compound & system & functional & remark & result \\
\hline
bare Cu(111) slab & reaction MoO2Cl2 → MoO2Cl* + Cl* at a full inhibitor layer of acetylacetone (enol) (bound by Hacac → C5H7O2* + ½ H2; 2.7 per nm²), less one molecule per cell,, 1.48 nm² surface unit cell & optB88-vdW//r2SCAN+rVV10 & not checked against measurements; the inhibitors move aside, over an unknown barrier & reaction energy (from the separated reactants to the adsorbed products) -1.84 eV \\
reaction Si2H6* → 2 SiH3* on Mo/Si-terminated tetragonal MoSi2(110) & - & optB88-vdW//rev-vdW-DF2 & not checked against measurements; an adsorbate has partly split & reaction energy (each species adsorbed separately) -0.08 eV \\
decomposition of adsorbed Al(N(CH$_3$)$_2$)Br$_2$ to adsorbed AlBr$_2$ and N(CH$_3$)$_2$ on aluminum-terminated Al$_3$Ta(110) & - & r2SCAN+rVV10//rev-vdW-DF2 & this method puts whole depositions too far uphill & reaction energy (each species adsorbed separately) 0.68 eV \\
decomposition of chemisorbed or physisorbed NH$_2$NH to surface-bound NHNH and H on N/Ti-terminated TiN(100) & - & r2SCAN+rVV10//rev-vdW-DF2 & not checked against measurements & reaction energy (each species adsorbed separately) 0.44 eV \\
decomposition of chemisorbed or physisorbed SiHF$_3$ to surface-bound SiF$_3$ and H on Ni/Si-terminated NiSi(111) & - & RPBE//rev-vdW-DF2 & not checked against measurements & reaction energy (each species adsorbed separately) -1.02 eV \\
reaction Ru(CH2CHCHCH2)(PhEt)* → Ru(CH2CHCHCH2)* + PhEt* on Ru(10-11) & PhEt: ethylbenzene & r2SCAN+rVV10//rev-vdW-DF2 & this method puts whole depositions too far uphill & reaction energy (each species adsorbed separately) -0.39 eV \\
hydroxylated (0001) surface of α-Al$_2$O$_3$ with a bridging OH density of 15.3 nm⁻² & reaction O-H* + (O)2AlEt* → (O)3Al* + C2H6 (later ligand exchange; following O-H* + AlEt3 → O-AlEt2* + C2H6 and then O-H* + O-AlEt2* → (O)2AlEt* + C2H6; the grafted Al is bonded to one Al, two O and one OH of the surface), surface cell area 1.37 nm² & RPBE//r2SCAN+rVV10 & not checked against measurements & reaction energy (to the separated products) 1.32 eV; reaction energy (to the separated products, at the best site found) 0.99 eV \\
otherwise clean Ge(001)-2×1 & reaction Cl* + H* → HCl(g) (recombinative desorption) at neighbouring atoms of two dimers in one row (Ge-Cl and Si-H), 2.56 nm² cell & r2SCAN+rVV10 & not checked against measurements & reaction energy (to the separated products) 2.14 eV \\
m-ZrO$_2$(-111) hydroxylated with 4.5 bridging OH nm⁻² & reaction Mo(MeCp)(CO)2(NO) → Mo(MeCp)(CO)(NO)* + CO (Mo(MeCp)(CO)2(NO) = dicarbonyl(methylcyclopentadienyl)(nitrosyl)molybdenum), 1.33 nm² surface unit cell & optB88-vdW//r2SCAN+rVV10 & not checked against measurements & reaction energy (from the separated reactants to the adsorbed products) -0.41 eV; reaction energy (from the separated reactants to the separated products) -0.17 eV; desorption energy of the gaseous product 0.24 eV \\
dissociation of adsorbed AlClF$_2$ into adsorbed AlF$_2$ and an adsorbed Cl atom on Al-terminated γ-TiAl(110) & - & r2SCAN+rVV10//rev-vdW-DF2 & this method puts whole depositions too far uphill; the slab's lower magnetic state isn't used & reaction energy (each species adsorbed separately) 0.53 eV \\
stepped 4H-SiC(000-1) surface with bilayer steps, H-terminated except at the reaction site & reaction CH3* → CH2* + H* (decomposition of an adsorbed fragment; the group's H moves to a surface Si atom that is two bonds from its site) at two neighbouring atoms of a step's edge (Si-CH3 and bare Si), surface cell area 2.62 nm² & RPBE//r2SCAN+rVV10 & not checked against measurements & reaction energy 0.61 eV \\
elementary step *BH → *B + *H on Rh(111) & - & optB88-vdW//rev-vdW-DF2 & not checked against measurements & reaction energy (each species adsorbed separately) 0.24 eV \\
the reaction MoH2(EtCp)2* → MoH2(cyclo[C(CH2CH2)CHCHCHCH])(EtCp)* + H* on Mo(110) & - & rev-vdW-DF2 & this method puts whole depositions too far uphill & reaction energy (each species adsorbed separately) -0.48 eV \\
SiBr$_2$CH$_3$* → SiBrCH$_3$* + Br* on the Si-terminated NbSi$_2$(10-12) surface & - & RPBE//rev-vdW-DF2 & not checked against measurements & reaction energy (each species adsorbed separately) -0.44 eV \\
β-ZrF$_4$(100) with one ZrF$_4$ adunit & ligand transfer F* + Al(CH3)3 → CH3* + AlF(CH3)2, which hands CH3 to the added Zr atom (originally bonded to 6 F), surface unit cell of 1.54 nm² & r2SCAN+rVV10 & not checked against measurements; the product has a lower form & reaction energy (from the separated reactants to the separated products) 0.83 eV; desorption energy of the gaseous product 2.48 eV \\
OH-terminated amorphous TiO$_2$ (4.1 OH nm⁻²) & reaction HfI4 → HfI3* + I*, 1.46 nm² surface unit cell & rev-vdW-DF2//r2SCAN+rVV10 & not checked against measurements; one patch of a glass that a learned potential made; other bonds change too & reaction energy (from the separated reactants to the adsorbed products) -1.34 eV \\
bare (100)-oriented MgO substrate & etch step *MgF + HF(g) → *MgF-F + H (on 1 O) (HF splitting its H-F bond; once the site has reacted with 1 HF), 1.41 nm² supercell & HSE06-D3(BJ)//r2SCAN+rVV10 & not checked against measurements; other bonds change too; the product isn't quite the equation's & reaction energy (from the separated reactants to the product) -0.99 eV \\
*MoO(NH$_3$)Cl$_2$ → *MoO(HCl)(NH$_2$)Cl on β-Mo$_2$N(001) (Mo/N termination) & - & RPBE//rev-vdW-DF2 & this method puts whole depositions too far uphill & reaction energy (each species adsorbed separately) 1.39 eV \\
hydrogen abstraction from CH$_3$OH* by hfac* yielding CH$_3$O* and Hhfac* on the (111) face of iridium & Hhfac: hexafluoroacetylacetone (enol), hfac: hexafluoroacetylacetonate & RPBE//rev-vdW-DF2 & not checked against measurements & reaction energy (each species adsorbed separately) 0.28 eV \\
N(CH$_3$)$_3$ loss from AlH(N(CH$_3$)$_3$)* to give AlH* + N(CH$_3$)$_3$* on nickel (111) & - & optB88-vdW//rev-vdW-DF2 & this method puts whole depositions too far uphill & reaction energy (each species adsorbed separately) 0.09 eV \\
Si(111) with one F bonded to every outermost Si atom & etch step (*Si)2SiF2 → the surface without it + SiF2(g) (SiF2 leaving; once the site has reacted with 1 F2), surface unit cell of 1.15 nm² & r2SCAN+rVV10 & this method missed its lab check on desorption; an adsorbed atom starts beneath the surface; other bonds change too & reaction energy (to the separated products) 2.76 eV; desorption energy of the gaseous product 0.32 eV \\
elementary step SiH$_3$* + * → SiH$_2$* + H* on tetragonal WSi$_2$(112) with Si termination & - & RPBE//rev-vdW-DF2 & not checked against measurements & reaction energy (each species adsorbed separately) -0.26 eV \\
decomposition of chemisorbed or physisorbed CH$_3$NH$_2$ to surface-bound CH$_3$NH and H on Hf/N-terminated HfN(100) & - & RPBE//rev-vdW-DF2 & not checked against measurements; the program warned about an electronic state & reaction energy (each species adsorbed separately) -0.39 eV \\
Ti(CH$_3$)$_2$* → Ti(CH$_3$)* + CH$_3$* on the Si-terminated C49-TiSi$_2$(021) surface (a < c < b) & - & RPBE//rev-vdW-DF2 & this method puts whole depositions too far uphill; a bond is so stretched that an adsorbate may be little more than its pieces & reaction energy (each species adsorbed separately) -0.60 eV \\
Ni(PF$_3$)$_3$(a) → Ni(PF$_3$)$_2$(a) + PF$_3$(a), NiAl(110), Al/Ni termination & - & rev-vdW-DF2 & this method puts whole depositions too far uphill & reaction energy (each species adsorbed separately) -0.34 eV \\
hydroxylated α-cristobalite SiO$_2$(101) (single silanols, 4.9 OH/nm²) & reaction O-SiH2(NEt2)* + H → O-SiH2(NEtCHMe)* + H2 (hydrogen abstraction by a radical; following O-H* + SiH2(NEt2)2 → O-SiH2(NEt2)* + HNEt2; the grafted Si is bonded to one O of the surface), 1.63 nm² surface cell & HSE06-D3(BJ)//r2SCAN+rVV10 & not checked against measurements & reaction energy (from the separated reactants to the separated products) -0.37 eV; reaction energy (from the separated reactants to the adsorbed products, before desorption) -0.43 eV; desorption energy of the gaseous product 0.06 eV \\
bond scission of adsorbed AlH(CH$_3$)$_2$ that gives AlH(CH$_3$)* and CH$_3$* on the Al-terminated (100) surface of RuAl & - & RPBE//rev-vdW-DF2 & this method puts whole depositions too far uphill & reaction energy (each species adsorbed separately) 0.34 eV \\
scission of SiH$_2$Cl* into SiHCl* and H* on Si-terminated MnP-type RhSi(011) (cell axes ordered b < a < c) & - & r2SCAN+rVV10//rev-vdW-DF2 & not checked against measurements & reaction energy (each species adsorbed separately) -0.10 eV \\
pristine monoclinic HfO$_2$(001) & etch step (*F)3(*O)2(*OH)HfF → the surface without it + HfF4(g) (HfF4 leaving; once the site has reacted with 4 HF), surface unit cell of 1.06 nm² & r2SCAN+rVV10 & not checked against measurements; it's only for a move to another site; the surface is metastable, as it has a lower form & reaction energy (to the adsorbed products, before desorption) 1.01 eV \\
H-covered Ge(001)-2×1 & reaction SiH2(g) + H* → SiH3* (insertion in a surface bond) at a surface Ge atom, 2.56 nm² cell & ωB97M-V//r2SCAN+rVV10 with a CCSD(T) cluster correction & not checked against measurements; a structure isn't fully relaxed & reaction energy (from the separated reactants to the product) -2.88 eV \\
fragmentation Ta(NH$_2$)(HI)I(a) → Ta(NH$_2$)I(a) + HI(a) on (10-11)-oriented ε-TaN with nitrogen termination & - & RPBE//rev-vdW-DF2 & this method puts whole depositions too far uphill & reaction energy (each species adsorbed separately) -0.50 eV \\
PH$_2$* → PH* + H* on the Si-terminated NiSi$_2$(111) surface & - & optB88-vdW//rev-vdW-DF2 & not checked against measurements & reaction energy (each species adsorbed separately) -0.11 eV \\